First-principles data

SnPt2SSe5 [P3m1], neutral Pt vacancy (next to 3 S and 3 Se), pure-element reservoirs, 36-atom supercell; rVV10; ΔEf: 3.37 eV
CaMg2S3 [Immm], neutral Cu at an interstitial site, pure-element reservoirs, 30-atom supercell; SCAN+rVV10 (remark: doubtful: it includes the strain energy of another functional's geometry); ΔEf: 3.40 eV
delafossite ScCuO2 [R-3m], Mo-for-Sc substitution, site fraction 1/7; MGGAC (remark: doubtful); net spin magnetisation per cell: 3 μB; maximum local spin moment: 2.461 μB
W3SnS7Se [P3m1], Bi-for-S substitution (site 7 of 7), site fraction 1/21; r2SCAN+rVV10; substitution energy: 2.93 eV
Sc3InO [Pm-3m], neutral O vacancy, pure-element reservoirs, 35-atom supercell; MACE-MPA-0 (machine-learned potential); ΔEf: 6.75 eV
Mg4SnTe2Se3 [Cm]; r2SCAN (remark: doubtful); hole effective mass (harmonic mean over directions): 0.994 m₀
CoNi2Al2, (10-11) thin film, thickness: approx. 9 Å, indexing: ordered cell; HSE12s; net magnetic moment μ: 0.69 μB/atom
Li6UO6 (hexalithium uranate) [R-3m], (10-11) slab, 5.2 Å slab; HSE06; average nearest-neighbor distance: 1.913 angstrom; film thickness t from the outermost nuclear positions: 3.397 angstrom; minimum interatomic distance: 1.885 angstrom
Be3Zn3SeTe5 [P3m1]; PBEsol; computed widest gap in the density of states around EF: 0.972 eV; computed energy gap between occupied and unoccupied states: 0.972 eV
ordered GaTe0.5S0.5 [P-3m1], two-dimensional crystal, 1L; HSE06+D3; computed smallest direct gap: 1.715 eV; hole effective mass (harmonic mean over directions): 0.184 m₀
Mg2Cd2Te3S [Cm]; r2SCAN; computed energy gap: 1.52 eV
Ba3GeO [Pm-3m]; PBEsol; length of lattice vector a: 5.336 angstrom; volumetric mass density: 5.470 g/cc; average nearest-neighbor distance: 2.889 angstrom; mean interatomic distance between germanium and its 12 nearest neighbouring atoms: 3.773 angstrom
RbCuCl3 (rubidium copper trichloride) [I4/mmm], neutral Cl on the Cu site (4-fold site), 30-site supercell; r2SCAN; avg. 1NN radial relaxation around the defect (+ outward, − inward): 0.231 angstrom; maximum atomic displacement in the host lattice: 0.628 angstrom
SrNbO3 [Pnma], (001) surface, 8.5 Å film; MACE-MPA-0 (machine-learned potential); γ_surf: 1.08 J/m²
ZrTaCSn [P-3m1]; r2SCAN; length of lattice vector a: 3.324 angstrom; c lattice constant: 14.08 angstrom
Ti5Mo3N4 [Pmm2], Bi-for-Mo substitution (site 1 of 3), site fraction 1/6; TM; DOS within ~0.4 eV of EF: 0.638 states/eV per atom
Zr6B2CS3 [C2/m], (100) slab, 15.0 Å slab; r2SCAN; DOS within ~0.2 eV of EF: 0.281 states/eV per atom
Pt3In7 [Im-3m], Li substituting for In (4-fold site), 1 in 28; HSE12s; DOS within ~0.4 eV of EF: 0.229 states/eV per atom
BaCu2Se2 [Pnma]; PBEsol; formation enthalpy: -0.92 eV atom⁻¹
K2HF [P4/mmm], Cs substituting for K (next to 4 F and 2 H), 1 in 16; r2SCAN; length of lattice vector a: 3.891 angstrom; c lattice constant: 5.495 angstrom; avg. dopant–NN distance (6 neighbors): 2.899 angstrom; ΔV/V (per-atom volumes): 3.139 %
2H-copper(I) aluminate, (10-10) slab, 12.3 Å slab; rigid-ion Morse (force field); γ_surf: 1.14 J/m²
NaCd2GaO4 [I-42m], neutral O vacancy, pure-element reservoirs, 40-atom supercell; SevenNet-l3i5 (machine-learned potential); ΔEf: 3.47 eV
TiMo3S2Se6 [Cm]; r2SCAN+D3(BJ)-ATM; DOS within ~0.4 eV of EF: 0.294 states/eV per atom
LaPtCu4 [F-43m], neutral La vacancy, 24-site supercell; r2SCAN; DOS within ~0.4 eV of EF: 0.385 states/eV per atom
Hf4GaGeC2 [P-6m2], (11-20) surface, 8.2 Å film; r2SCAN; γ_surf: 2.32 J/m²
Au4AgIn3Bi2 [P3m1], Sn-for-Bi substitution (11-fold site), site fraction 1/6; r2SCAN; substitution energy: -0.16 eV
ordered Sn0.6Ge0.4Se2 [C2/m], two-dimensional crystal, 1L; r2SCAN; ionization energy: 6.12 eV
Sr4Mg3Al [P4/mmm], neutral Sr on the Mg site (8-fold site), 32-site supercell; HSE06; DOS within ~0.4 eV of EF: 0.673 states/eV per atom
Ca2Au3Zn6 [P-62m], (10-10) slab, 13.2 Å slab; PBEsol; vacuum work function: 3.85 eV
Ba2CdP2 [Cmc21]; r2SCAN; formation enthalpy: -1.07 eV atom⁻¹
Ta6Al7 [R-3m], (10-11) slab, 13.1 Å slab; PBEsol; γ_surf: 2.20 J/m²
Hf5Rh4Cu [P4/mmm], (110) surface, 9.2 Å film; HISS; vacuum work function: 4.06 eV